Simulation summary

We ran r²SCAN on r²SCAN+rVV10 geometries on reacted SiH4 (split into SiH (on Pd) and 3 × H (on Pd)) on bare Pd(111) (coverage 0.95 per nm²) (remark: other products may be lower) and found that its work function with the adsorbate present is 5.04 eV.
When the 9 O atoms (those within 4 Å of the defect) at interstitial H (charge -1; as H on metal; nearest metals Zn at 1.6 Å, Zn at 1.6 Å, Zn at 2.8 Å, Zn at 2.9 Å and Zn at 3.2 Å) in amorphous GaZnO_x (Ga/Zn = 1/5) is calculated with r²SCAN (remark: not checked against measurements; a learned potential made the glass; usually not the lowest form at this charge; includes a lasting rearrangement of the glass; without the cell's charged background, about 0.2 eV higher per unit of positive charge), the average initial-state O 1s core-level binding energy shift relative to the same atoms in the defect-free structure is -0.14 eV.
We ran rev-vdW-DF2 on the band of the O-H stretch of weakly hydrogen-bonded OH bonded to Hf and Si (one mode per cell) at the reacting site after the step (O)2HfCl2* + H2O → (O)2HfCl(OH)* + HCl (earlier: HfCl4 binds at O-H and loses Cl as HCl, then the grafted group loses Cl as HCl to another O-H) on amorphous SiO2 surface carrying 4.1 × 10¹⁴ OH/cm² (1.5 nm² cell) (remark: one small patch, and a learned potential made the glass; the product may have lower forms) and found that its mean bond length ⟨r⟩ of the stretching bonds is 0.982 angstrom.
We ran r²SCAN on S_P in cubic Ga3AlP4 (P-43m) (an ordered alloy) and found that its Bader charge on S for defect charge state q = +1 is -1.15 e.
When the band of the Si-H stretch of SiH bonded to three Si (4 modes per cell) at the reacting site after the step Si-H* + MoOCl4 → Si-MoOCl3* + HCl on H-terminated Si(100)-(2×1) (one H per dimer atom) (1.2 nm² cell) is calculated with rev-vdW-DF2 (remark: the product may have lower forms), the intensity-weighted harmonic frequency ΣI_iω_i/ΣI_i is 2105 cm⁻¹.
When a Cl atom (bonded to Ir of the surface) of reacted NbCl5 (split into Cl4Nb (on Ir and O) and Cl (on Ir)) on (2×2) phase of fcc-site O on Ir(111) at 1/4 ML coverage (coverage 0.98 per nm²) is calculated with RPBE ΔSCF on r²SCAN+rVV10 geometries (remark: not checked against measurements; other products may be lower), the ΔEB(Cl 2p3/2) + Φ(adsorbate-free surface), relative to the average over 5 Cl bonded to Nb in gaseous NbCl5 is -3.35 eV.
We ran HSE on the Si vacancy near the interface of an Al2O3 layer on 4H-SiC(0001) (3.3 Å into the 4H-SiC from interface 1, the Si face, (0001), of 4H-SiC against Al2O3, at a site bonded to 4 C) (remark: one site in one model) and found that its net spin polarization N↑ − N↓ in charge state -4 is 0.00 μB and its smallest C-C interatomic distance across the vacant site (charge state -4) is 3.29 angstrom.
When an extra Ta atom in amorphous Al2O3 (charge +1, mean over cells' lowest sites) is calculated with r²SCAN (remark: this method missed its lab check; a learned potential made the glass), the minimum interatomic distance to Ta is 2.01 angstrom.
When gaseous S(NHMe)(NEtMe) (name: (ethylmethylamido)(methylamido)sulfur) is calculated with PBE0-D3(BJ)//ωB97X-D3(BJ) (remark: not checked against measurements), the IP_vert is 8.14 eV and the adiabatic IE is 7.07 eV.
We ran r²SCAN on V substituting for Os at the I2 intrinsic stacking fault on (0001) in hexagonal Os (P6_3/mmc) (remark: not checked against measurements) and found that its E_seg at the site nearest the fault plane, negative for binding is -0.046 eV.
When a Zn atom (bonded to 4 O; 3.63 Å from the defect) at interstitial H (charge -1; as H on metal; nearest metals Zn at 1.7 Å, Zn at 1.7 Å, Zn at 2.5 Å, Zn at 2.7 Å and In at 3.0 Å) in amorphous In-Ga-Zn-O (In:Ga:Zn = 2:1:3) is calculated with r²SCAN (remark: such values missed their lab check; a learned potential made the glass; usually not the lowest form at this charge; includes a lasting rearrangement of the glass), the ⁶⁷Zn quadrupolar coupling constant C_Q is -12.4 MHz and the ηQ is 0.62.
We ran HSE06 at r²SCAN's lattice on the (Al_Zn + Al_Zn) complex in ZnTe (charge 0, Cs symmetry, local vibrational mode: the 3rd highest of 5) and found that its harmonic vibrational frequency (64-site supercell, single k-point) is 302 cm⁻¹.